Computed values

Q: What does rev-vdW-DF2 give for the reaction Ir(EtCp)(cod)(g) + 9/4 (CH3)3CNH2(g) → Ir(s) + 87/8 C2H4(g) + 9/4 HCN(g) (cod: 1,5-cyclooctadiene) (remark: this method missed its lab check, putting depositions too far uphill)?
A: The electronic reaction energy is 11.59 eV, the reaction free energy with each gas at 1 bar (200 °C) is 2.48 eV, the reaction free energy with each gas at 1 bar (300 °C) is 0.80 eV and the reaction free energy with each gas at 1 bar (400 °C) is -0.86 eV.

Q: What does rev-vdW-DF2 on r2SCAN+rVV10 geometries give for the reaction Si-N + HF → Si-F + H-N of one molecule with one Si-N bond in hydrogenated amorphous silicon carbonitride (SiCN:H) with 39% H (modelled as Si36N22C28H54) (at one 1.77 Å bond picked for a low transition state, with the attacked Si bonded to 1 H and 3 N, and the leaving N to 1 H and 2 Si at angles of 114° and 126° to the bond) (remark: the same calculation in r2SCAN+rVV10 missed its lab check on reaction energies; the glass is a bond-switching model)?
A: The reaction energy (from the free gas and the empty glass, negative if favourable) is -0.90 eV.

Q: What does optB88-vdW//rev-vdW-DF2 give for surface-bound AlHI2 on aluminum-terminated Al3Ti(110) (remark: the same calculation in rev-vdW-DF2 missed its lab check)?
A: The adsorption energy (negative if bound) is -2.27 eV and the formation energy (against Al(s), HI(g) and H2(g)) is -3.91 eV.

Q: What does transition-state theory on r2SCAN+rVV10 (no better than guessing on published processes) give for the initial uptake of bis(ethylcyclopentadienyl)ruthenium after the inhibitor tris(dimethylamino)(methyl)silane (100 Pa; a full layer wherever it stays) on bare Cu(111) versus methylated amorphous SiO2 (SiOCH model) with 2.8 Si-CH3 per nm² and 1.4 OH per nm² (precursor supplied at 10 Pa) (remark: this method missed its lab check on sticking probabilities; first steps on ideal surfaces, not a film's selectivity; one patch of a glass that a learned potential made; the limits are for a further step that takes 1 s or no time; the slab may have a lower form; this approach missed its lab check on selectivity; uptake on Cu(111) may be too high)?
A: The lower limit of log10 of the uptake rate on Cu(111) over that on SiOCH (150 °C) is 27.0 and the upper limit of log10 of the uptake rate on Cu(111) over that on SiOCH (150 °C) is 29.4.

Task: estimate the DFT-PBEsol result for rock-salt MgO with 4 Be for Mg in 16 formula units (one quasi-random cell, (001) film at -2% biaxial strain, space group P1, pseudocubic axes a ≤ b) (remark: not checked against measurements).
Answer: lattice constant a 4.080 Å, lattice constant b 4.085 Å, lattice constant c 4.259 Å, volume per formula unit 17.73 Å³ and largest deviation of a cell angle from 90° 1.4 degrees

Task: estimate the HSE06 on r2SCAN geometries result for an O atom (bonded to 2 In and 1 Zn; 2.97 Å from the defect) at an O vacancy holding two H (charge 0; as two H on metals; the missing O was bonded to 3 In and 1 Zn; nearest metals In at 2.1 Å, In at 2.3 Å, Zn at 2.3 Å, In at 2.4 Å and Zn at 2.9 Å) in amorphous InGaZnO4 (a-InGaZnO4) (remark: such values missed their lab check; a learned potential made the glass; includes a lasting rearrangement of the glass; the sign means little, as η is near 1).
Answer: quadrupole coupling C_Q of ¹⁷O 4.13 MHz

Q: What does DFT (r2SCAN) give for an O atom (neighbours Zn at 1.97 Å (which has 5 O), In at 2.10 Å (5 O), In at 2.18 Å (5 O), In at 2.27 Å (5 O); 2.55 Å from the defect) at an O vacancy holding one H (charge +1; as H on metal; the missing O was bonded to 4 In; nearest metals In at 2.1 Å, In at 2.3 Å, In at 2.3 Å, In at 2.5 Å and Ga at 3.5 Å) in amorphous In-Ga-Zn-O (In:Ga:Zn = 3:1:2) (remark: not checked against measurements; a learned potential made the glass; without the cell's charged background, about 0.2 eV higher per unit of positive charge; with the core hole its sign may differ)?
A: The initial-state O 1s binding-energy shift (relative to its element's mean in the defect-free film) is 0.25 eV and the initial-state O 1s binding-energy shift (relative to the same atom without the defect) is 0.49 eV.

Task: estimate the transition-state theory on optB88-vdW//r2SCAN+rVV10 result for SiH4 adsorbed on Si(110) slab with one H adsorbed on each Si atom of the top layer (lateral cell area: 1.25 nm²) (remark: not checked against measurements).
Answer: log10 of the rate constant of molecular desorption in s⁻¹ (150 °C) 12.2, log10 of the rate constant of molecular desorption in s⁻¹ (250 °C) 12.5, log10 of the rate constant of molecular desorption in s⁻¹ (350 °C) 12.6 and log10 of the rate constant of molecular desorption in s⁻¹ (450 °C) 12.7

Task: estimate the r2SCAN+rVV10 result for monoclinic (P21/c) HfO2 with Al on 6.25% of the cation sites, Sc on 6.25% of the cation sites and compensating vacancies on 3.12% of the O sites (stress-free, one quasi-random Hf28Al2Sc2O62 cell).
Answer: density 9.386 g/cm³ and effective polar phonon frequency 339 cm-1

Q: What does ωB97M-V/C-PCM//B3LYP-D4 give for the aqueous cleavage of the Ge-Si bond of Ge(SiH3)2(OH)-SiH3 (a cluster model of SiGe) by F⁻ (3 further explicit waters, etchant at 1 mol/L, associative path) (remark: this method missed its lab check; the change with temperature is unreliable; ωB97M-V's barriers for Ge and SiGe are far above those from measured etch rates)?
A: The log10 of the Eyring rate per bond in s⁻¹ (80 °C, 1 mol/L of etchant) is -8.8.

Q: What does PBE0-D3(BJ)//ωB97M-V give for the gas-phase reaction SiH2Br2 → SiHBr + HBr (remark: not checked against measurements; the saddle lies below the separated products)?
A: The activation enthalpy at 298 K (one step) is 253.5 kJ/mol.

Task: estimate the rev-vdW-DF2 result for BCl3 adsorbed on bare cubic TaN(100), distorted (coverage 0.65 per nm², intact) (remark: distant slab atoms move, so it may depend on the cell's size; the thin slab distorts; the surface is metastable, as it has a lower form; a bond of the surface opens).
Answer: shortest bond from adsorbate Cl to surface Ta 2.60 Å

Task: estimate the DFT-PBEsol result for the band of the skeletal bend at Si bonded to C and three O (the lower in wavenumber of 2 such; 2 modes per cell) at the reacting site after the step O-H* + SiPh(OMe)3 → O-SiPh(OMe)2* + MeOH on amorphous SiO2 slab bearing 4.1 OH per square nanometer of surface (lateral cell size 1.5 nm²) (remark: not checked against measurements; one small patch, and a learned potential made the glass; the product may have lower forms; less sure, as it couples to atoms that were held).
Answer: infrared intensity (per cell, field normal to the surface) 22 km/mol

Task: estimate the rev-vdW-DF2//r2SCAN+rVV10 result for the reaction Cl(g) → Cl(surface) on initially clean Al(111) after adsorption of 1.2 Cl atoms per nm² (lateral cell area of 0.83 nm²) (remark: r2SCAN+rVV10 missed its lab check).
Answer: mean reaction energy (from zero up to this coverage) -3.55 eV

Task: estimate the DFT-PBEsol result for a TiO2/SnO2 superlattice (rutile phase, (001) stacking) (1 and 3 cation planes in turn, stress-free, space group Cmmm) (remark: not checked against measurements).
Answer: calculated band gap 1.82 eV

Q: What does transition-state theory on rev-vdW-DF2//r2SCAN+rVV10 give for the reaction [C6H6N]* + Ru(tmm)(CO)3 → [C6H6N]Ru(tmm)(CO)2* + CO (Ru(tmm)(CO)3 = tricarbonyl(trimethylenemethane)ruthenium) at a full inhibitor layer of aniline (bound by aniline + OH* → C6H6N* + H2O; 4.5 per nm²), less one molecule per cell, on amorphous Al2O3 with 7.2 OH per nm² (1.11 nm² cell, gas at 10 Pa) (remark: not checked against measurements; an unconfirmed saddle; one patch of a glass that a learned potential made; the slab has a lower form; with estimated vibrations)?
A: The Arrhenius activation energy of the reaction from the adsorbed state (250 °C) is 1.71 eV, the log10 of the rate constant of the reaction from the adsorbed state in s⁻¹ (250 °C) is -4.5, the log10 of the reverse rate constant in s⁻¹ (250 °C) is 10.5 and the log10 of the reaction probability per collision (250 °C) is -19.0.

Q: What does B2GP-PLYP-D3(BJ)//ωB97X-D3(BJ) give for gaseous Ru(NH2)2 (name: diamidoruthenium) (remark: not checked against measurements; a ground state's spin is unsure; spin-contaminated)?
A: The vertical electron affinity is 0.59 eV.

Q: What does DFT (r2SCAN) give for the H-vacancy pair (H_i–V_C) in 4H-CSi (4H polytype, charge 0, Cs symmetry, atom: the defect's H, with 2 Si as neighbours)?
A: The single-atom (Einstein) wavenumber (stiffest axis, with all other atoms held) is 1371 cm-1, the single-atom (Einstein) wavenumber (middle axis, with all other atoms held) is 955 cm-1 and the single-atom (Einstein) wavenumber (softest axis, with all other atoms held) is 894 cm-1.

Q: What does TASK give for the oxygen vacancy near the interface of nitridation-treated SiO2 on the polar surfaces of 4H-SiC (in a-SiO2 at a distance of 5.5 Å from interface 1, where the 4H-SiC (0001) Si face meets nitrided SiO2, position coordinated to 2 Si) (remark: one site in one model; a metastable level in HSE06; not converged with the cell's size; the same calculation in HSE06 missed its lab check)?
A: The transition level above valence band of 4H-SiC (+2/+1) is 0.58 eV.

Q: What does r2SCAN ΔSCF on r2SCAN+rVV10 geometries give for a surface Al atom (bonded to F and 3 N; 1.7 Å below the adsorbate-free surface's top heavy atom; one of 2 alike) beside intact adsorbed HfCl4 on AlN(0001), with three F for every four top Al atoms (coverage 1.00 per nm²) (remark: its lab check passed, but had no case like this; the slab has an unscreened polarization field; a bond of the surface opens)?
A: The final-state (screening) part of the Al 2p3/2 shift (relative to the substrate's own line) is 0.39 eV.

Task: estimate the transition-state theory on optB88-vdW//r2SCAN+rVV10 result for the reaction O-H* + MoF6 → O-MoF5* + HF on TiN(111), with a full layer of O in the places of the next N, and H on one O in three (0.93 nm² cell, gas at 10 Pa) (remark: r2SCAN+rVV10 missed its lab check on sticking probabilities).
Answer: log10 of the reverse rate constant in s⁻¹ (250 °C) 9.2 and log10 of the reaction probability per collision (250 °C) 0.0

Task: estimate the PBE0-D3(BJ)//ωB97X-D3(BJ) result for the gas-phase protolysis Ir(acac)(cod) + HCl → Ir(cod)Cl + Hacac (Hacac: acetylacetone (enol), acac: acetylacetonate, cod: 1,5-cyclooctadiene) (remark: the same calculation in ωB97M-V missed its lab check on transition metals' reaction enthalpies).
Answer: reaction enthalpy at 298 K 55.9 kJ/mol

Task: estimate the detailed balance with unit sticking on rev-vdW-DF2 result for cyclo[CH2CH2CH2CH2CH2CH2CHCH](ads) on Rh(211) (remark: this method missed its lab check on binding energies).
Answer: log10 of the desorption rate constant in s⁻¹ (200 °C) -4.0, log10 of the desorption rate constant in s⁻¹ (300 °C) -0.2 and log10 of the desorption rate constant in s⁻¹ (400 °C) 2.4

Q: What does CCSD(T)//ωB97X-D3(BJ) give for the gas-phase abstraction ZnCl2 + CH3 → ZnCl + CH3Cl (remark: the same calculation in ωB97M-V missed its lab check on activation energies; its basis overbinds saddles with such heavy atoms, so the barrier is probably too low)?
A: The activation enthalpy at 298 K (from separated reactants, doublet path) is 106.0 kJ/mol.

Q: What does DFT (r2SCAN) give for H_O (one H on an O site) in amorphous In-Ga-Zn oxide with In:Ga:Zn = 5:1:3 (remark: a learned potential made the glass; not checked against measurements)?
A: The standard deviation over sites of the reaction energy per H of filling the vacancy from H2 gas (charge 0 when empty and +1 when filled, Fermi level at the conduction band minimum) is 0.29 eV and the standard deviation over sites of the reaction energy per H of filling the vacancy from H2 gas (charge +2 when empty and +1 when filled, Fermi level at the conduction band minimum) is 0.31 eV.

Q: What does RPBE give for Mn at the (10-11)[1-210] symmetric tilt grain boundary in hcp Ru (one solute atom per 0.66 nm²) (remark: only its sign in r2SCAN was checked against measurements)?
A: The Rice-Wang change in the work of separation per solute atom (negative if embrittling) (solute at its most stable site on either fracture surface) is -0.18 eV.

Task: estimate the ωB97M-V without VV10//ωB97X-D3(BJ) result for gaseous MoCl(NCMe)2 (name: bis(acetonitrile)chloromolybdenum).
Answer: dipole moment 7.95 D

Task: estimate the DFT-PBEsol result for Mg-Ta co-doped wurtzite AlN with 8.33% Mg and 4.17% Ta on the cation sites (no applied stress, one SQS realization with cell contents Al42Mg4Ta2N48).
Answer: static permittivity perpendicular to c (at fixed strain) 8.66 and static permittivity along c (at fixed strain) 10.51

Q: What does harmonic transition-state theory on optB88-vdW//rev-vdW-DF2 give for the reaction Mo(N(CH3)2)2(NH3)* → Mo(N(CH3)2)2* + NH3* on Mo/N-terminated β-Mo2N(001) (remark: the same calculation in rev-vdW-DF2 missed its lab check on barriers)?
A: The log10 of the forward rate constant in s⁻¹ (200 °C) is 4.1, the log10 of the forward rate constant in s⁻¹ (300 °C) is 6.2 and the log10 of the forward rate constant in s⁻¹ (400 °C) is 7.6.

Task: estimate the DD-PBE0 on HSE06 geometries result for a vacancy of Ge in rutile GeO2 [P42/mnm] (charge -1, spin 1/2, about Cs symmetry, nucleus: O with 1 O at 1.33 Å, part of the defect and with the most spin) (remark: the state is in doubt).
Answer: isotropic ¹⁷O hyperfine coupling a -55.9 MHz, axial ¹⁷O hyperfine coupling b (A∥ = a + 2b) -133 MHz, quadrupole coupling eQVzz/h of ¹⁷O 20.1 MHz and net spin on the atom (in its Voronoi cell) 0.750 electrons

Task: estimate the HSE06 (relaxed in HSE06) result for interstitial Cl in non-crystalline In-Zn oxide of metal ratio In:Zn = 1:5 (form at this site for q = -1: chloride ion, bonds: Cl–Zn 2.29 Å and Cl–In 2.73 Å, E_C − E_F = 0 eV, reference: ½Cl2) (remark: a learned potential made the glass; not checked against measurements; one site in one model; includes a lasting rearrangement of the glass).
Answer: formation energy (charge -1) -1.30 eV

Q: What does hybrid DFT (HSE06) give for interstitial C in a Ti3AlC(001)/m-HfO2(001)/Ti3AlC(001) stack (in the outermost atomic layer of the electrode at interface 1, areal density 7.5×10¹³ cm⁻²) (remark: one site in one model; run without spin)?
A: The Bader charge of the C atom is -2.58 e.